DFT results

the reaction Ru(cymene)(tmm)* → Ru(cyclo[C(CH(CH3)2)CHCHC(CH2)CHCH])(tmm)* + H* on Ru(0001) precovered with 3.8 NH per nm², 1.59 nm² cell, cymene: p-cymene, tmm: trimethylenemethane / harmonic transition-state theory on rev-vdW-DF2 (remark: this method missed its lab check on clean surfaces' barriers; any barrier to entering the layer is left out; may be too fast, as any rise to the separated fragments isn't counted) / log10 of the reaction probability per collision from the gas (300 °C, if the layer doesn't block it) 0.0
Ir(CH₂CHCH₂)(CO)₃(ads) → Ir(CH₂CCH₂)(CO)₃(ads) + H(ads) on Ir(211) at a CH₂CHCH₂ precoverage of 2.2 nm⁻², 1.82 nm² cell / harmonic transition-state theory on optB88-vdW//rev-vdW-DF2 (remark: the same calculation in rev-vdW-DF2 missed its lab check on clean surfaces' barriers; may be too fast, as any rise to the separated fragments isn't counted) / log10 of the reaction probability per collision from the gas (300 °C, if the layer doesn't block it) 0.0
reaction Cu(P(CH3)3)(Cp)* → Cu(cyclo[CCHCHCHCH])(P(CH3)3)* + H* on Cu(111) / harmonic transition-state theory on RPBE//rev-vdW-DF2 / log10 of the reaction probability per collision from the gas (300 °C) -16.8
SiH₂I₂* → SiH₂I* + I* on Co/Si-terminated CoSi(100) with 3.2 Me-amd per nm², 1.56 nm² cell, Me-amd: N,N'-dimethylacetamidinate / harmonic transition-state theory on RPBE//rev-vdW-DF2 (remark: the layer has a lower arrangement that the search missed; the saddle has no imaginary mode on a rigid slab; any barrier to entering the layer is left out; the saddle is mainly another motion than the bond's breaking) / log10 of the reaction probability per collision from the gas (300 °C, if the layer doesn't block it) -21.2